Computed values

With r2SCAN with spin–orbit coupling, we obtain for rhombohedral barium zirconium titanium sulfide Ba₂ZrTiS₆ (space group R-3m) (remark: The undoped crystal's own electrons and holes change the coefficient by 10 μV/K or more up to 10¹⁸ per cm³ at 300 K, up to 10¹⁹ at 600 K and up to 10²⁰ at 900 K, and the second set's often at heavier doping and lower temperature too. Those values, of which some even have their sign reversed, hang on the gap, and on giving electrons and holes the same relaxation time. r2SCAN usually makes a gap too narrow. HSE06 gives these bands a gap of 0.64 eV) an undoped conductivity σ divided by scattering time τ at room temperature of 0.040 ×10¹⁸ per Ω m s, an undoped conductivity σ divided by scattering time τ at 600 K of 0.54 ×10¹⁸ per Ω m s and an undoped conductivity σ divided by scattering time τ at 900 K of 1.7 ×10¹⁸ per Ω m s.
Calculations on K2AgBi (space group Cmcm) with r2SCAN with spin–orbit coupling (remark: The undoped crystal's own electrons and holes change the coefficient by 10 μV/K or more up to 10¹⁸ per cm³ at 900 K, and the second set's often at heavier doping and lower temperature too. Those values hang on the gap, and on giving electrons and holes the same relaxation time. r2SCAN usually makes a gap too narrow. HSE06 gives these bands a gap of 1.12 eV) yield a ni at 600 K of 3e+15 cm^-3 and a ni at 900 K of 2.1e+17 cm^-3.
Calculations on rhombohedral nickel titanium fluoride NiTiF₆ (space group R-3) (T = 600 K) with r2SCAN+U yield a lattice heat conductivity of 3.2 W/m·K, a lattice thermal conductivity κl in the absence of isotopic disorder of 3.2 W/m·K, a polycrystalline lattice thermal conductivity (100 nm grain size) of 2.9 W/m·K, a lattice thermal diffusivity αL of 1.0 mm²/s, a ρc_v of 3.10 MJ/(m³ K) and a heat-capacity-weighted mean anharmonic linewidth relative to frequency (%) of 5.9.
Calculations on trigonal indium gallium fluoride InGa₂F₉ (space group P321) with r²SCAN yield a refractive index for light polarized perpendicular to the c axis of 1.486 and a n (E ∥ c) of 1.510.
Calculations on RbCaF3 (space group Pm-3m) with r²SCAN yield an ion-clamped dielectric constant of 2.08, an ε_ion of 11.1, a refractive index of 1.44, a birefringence of 0.000, a sub-bandgap reflectance of 0.033 and an αe of 5.56 Å³ per formula unit.
With r2SCAN+rVV10, we obtain for hexagonal cesium nickel sulfide Cs₂Ni₃S₄ (space group P6₃/mmc) (T = 300 K) a phonon frequency below which 50% of the heat is carried for a grain size of 100 nm of 49 cm⁻¹ and a phonon frequency below which 90% of the heat is carried for a grain size of 100 nm of 170 cm⁻¹.
Calculations on hexagonal Sr₃Co(CN)₃ (space group P6₃/m) with r²SCAN yield a mean phonon frequency ⟨ω⟩ for Sr atoms of 119 cm⁻¹, a mean phonon frequency ⟨ω⟩ for Co atoms of 282 cm⁻¹, a mean phonon frequency ⟨ω⟩ for C atoms of 729 cm⁻¹ and a mean phonon frequency ⟨ω⟩ for N atoms of 499 cm⁻¹.
Calculations on rhombohedral silver bismuth sulfide Ag₃BiS₃ (space group R3c) with r²SCAN yield an elastic constant C11 of 52.3 GPa, an elastic constant C12 of 30.2 GPa, an elastic constant C13 of 26.6 GPa, an elastic constant C33 of 31.9 GPa, an elastic constant C44 of 11.6 GPa and an elastic constant C14 of 0.3 GPa.
With r²SCAN, we obtain for alpha-MgPd₃ (space group I4/mmm) a free-carrier plasma frequency of 4.3 eV, a vF,rms of 0.31 ×10⁶ m/s, a N(EF) for both spins of 1.09 per eV per atom, an electron-phonon interaction constant λel-ph of 0.36, a transport e-ph coupling strength (λtr) of 0.35 and a λtr-weighted median phonon energy of 14 meV.
Calculations on triclinic AuSeO₄ (space group P-1) with r2SCAN+rVV10 (remark: without LO-TO splitting) yield a highest phonon wavenumber at q = 0 (without LO–TO splitting) of 944 cm⁻¹.
With r²SCAN, we obtain for rhombohedral lanthanum(III) oxide (space group R-3c) (T = 300 K) a lattice contribution to the thermal conductivity parallel to a of 5.7 W/m·K, a phonon thermal conductivity along b of 5.7 W/m·K and a lattice thermal conductivity κl in the c direction of 4.6 W/m·K.
With r²SCAN, we obtain for MnPdGe (space group P-62m) a vibrational free energy at 50 K of 26 meV/atom, a vibrational free energy at 100 K of 22 meV/atom, a vibrational free energy at 200 K of -1 meV/atom, a vibrational free energy at 298 K of -34 meV/atom, a vibrational free energy at 600 K of -179 meV/atom and a vibrational free energy at 1000 K of -432 meV/atom.